Calculated properties

crystal; symmetry; case; theory; result
tetragonal LaRuFeSi2; I-4m2; -; PBEsol+DMFT; "largest lasting magnetic moment of any d shell in the paramagnetic regime 0.356 μ_B; max. instantaneous d moment 1.758 μ_B; quasiparticle mass renormalization 1.292"
orthorhombic Cr2Ir; Cmcm; +1.5% (001) biaxial strain; r2SCAN; volume per atom 13 Å^3/atom